r2SCAN (our DFT code, on a learned potential's structure, cutoff ev: 650, mesh ang: 32) predicts that a (10-11) grain boundary in ruthenium with oxygen occupying interstitial position 3 has a segregation energy per defect of -0.49 eV.
DFT (r2SCAN) gives a Σ11(113) grain boundary in Cu with S for its roomy atom a segregation energy per defect of -0.22 eV, a boundary energy of 0.0200 J/m² and an excess volume of 1.66 Å.
PET-MAD (a learned potential, grain ang: 16, relaxed ang: 11) predicts that the Cu Σ5(210) GB with two C interstitials (sites 1 and 2) has a segregation energy per defect of -1.12 eV, a boundary energy of -1.53 J/m² and an excess volume of 1.18 Å.
r2SCAN (VASP, cutoff ev: 450, mesh ang: 32) gives a Σ27(115) Co GB with Si_Co at the small-volume site a segregation energy per defect of -0.27 eV.
r2SCAN (our DFT code, on a learned potential's structure, mesh ang: 32) gives the C-doped Rh Σ11(332) grain boundary (interstitial site 1, 2-fold cell) a segregation energy per defect of -0.43 eV.
r2SCAN (VASP, on a learned potential's structure, cutoff ev: 450, mesh ang: 32) predicts that a Σ3(112) grain boundary in Cu with O in hole 1 and O in hole 2 and O for its tight atom has a segregation energy per defect of -1.10 eV.
DFT (r2SCAN) gives a Σ9(221) grain boundary in Cu with C at interstitial sites 1 and 3, O at the loose substitutional site and S at the tight substitutional site a segregation energy per defect of -0.64 eV, a boundary energy of -1.26 J/m², an excess volume of 2.32 Å and a specific resistance of 1.811 fΩ m².
r2SCAN (VASP, cutoff ev: 450, mesh ang: 32) gives a Σ3(111) grain boundary in Co with C for its tight atom, in a 4-fold cell a segregation energy per defect of 1.02 eV and a boundary energy of 0.93 J/m².